Task: estimate the r2SCAN result for InPd$_{15}$Y$_4$ (P4/mmm, No. 123).
Answer: density of states at the Fermi energy 0.46 per eV per atom

Q: What does r2SCAN give for ZnAuAg$_4$ (Amm2, No. 38)?
A: The density of states at the Fermi energy is 0.28 per eV per atom.

Q: What does r2SCAN give for Cs3Cd4F12 (Im-3m)?
A: The density of states at the Fermi energy is 0.33 per eV per atom.

Q: What does r2SCAN+U give for PuMn$_2$Ba$_3$O$_9$ (P-3m1, No. 164)?
A: The density of states at the Fermi energy is 0.027 per eV per atom.

Task: estimate the r2SCAN result for ZnPt$_5$Nb (P4/mmm, No. 123).
Answer: density of states at the Fermi energy 0.33 per eV per atom

Task: estimate the r2SCAN result for CoZr$_2$Hf (Cmcm, No. 63).
Answer: density of states at the Fermi energy 0.79 per eV per atom

Q: What does r2SCAN+rVV10 give for ZnRhBa$_3$ (Pmmn, No. 59)?
A: The density of states at the Fermi energy is 1.02 per eV per atom.

Q: What does r2SCAN give for InRuNiSc (F-43m, No. 216)?
A: The density of states at the Fermi energy is 0.30 per eV per atom.

Q: What does r2SCAN give for InTa$_3$ (P4/mmm, No. 123)?
A: The density of states at the Fermi energy is 0.49 per eV per atom.

Task: estimate the r2SCAN+rVV10 result for WMo2Te2Se2S2 (P3m1).
Answer: density of states at the Fermi energy 0.035 per eV per atom

Q: What does r2SCAN give for Sn$_5$InCo$_3$ (C2/m, No. 12)?
A: The density of states at the Fermi energy is 0.15 per eV per atom.

Task: estimate the r2SCAN+rVV10 result for Y$_4$Se$_3$S$_2$ (C2/m, No. 12).
Answer: density of states at the Fermi energy 0.34 per eV per atom